Computed values

At the DFT (r2SCAN) level, the (001) surface of CuMo6S8 (P1) shows a surface energy σ of 0.47 J/m².
At the DFT (r2SCAN) level, the (113) surface of Al3Pt2Ir4Zr (P4/mmm) shows a surface energy σ of 2.43 J/m².
At the DFT (r2SCAN) level, the (001) surface of AgPd2MgSr (Pmmn) shows a surface energy σ of 0.80 J/m².
At the DFT (PBE) level, the (321) surface of bcc molybdenum shows a surface energy σ of 3.01 J/m². In the lab, Mo (bcc, Im-3m) shows a mean surface energy of 2.2 J/m².
At the DFT (r2SCAN) level, the (010) surface of Rh2Al2ZnO7 (P-1) shows a surface energy σ of 1.38 J/m².
According to DFT (r2SCAN), the (001) surface of Pd2ZrHfCa (I4mm) has a surface energy σ of 0.92 J/m².
According to DFT (r2SCAN), the (100) surface of NdPt4Ge12 (Im-3) (another cut) has a surface energy σ of 1.08 J/m².
According to r2SCAN+rVV10, the (0001) surface of LuAuSi (P-6m2) has a surface energy σ of 1.79 J/m².
According to DFT (PBE), the (321) surface of wolfram (W) (Im-3m) has a surface energy σ of 3.50 J/m². In the lab, W (Im-3m) shows a mean surface energy of 2.9 J/m² (crystal-vapour).
According to DFT (r2SCAN), the (101) surface of Ti5SiSb2 (I4/mcm) has a surface energy σ of 1.66 J/m².
According to DFT (PBE), the (001) surface of AuHf (P4/nmm) has a surface energy σ of 1.25 J/m².
At the DFT (r2SCAN) level, the (0001) surface of hcp Cd (P63/mmc) shows a surface energy σ of 0.30 J/m². When Cd (phase not stated) is measured, the mean surface energy is 0.67 J/m² (573 K).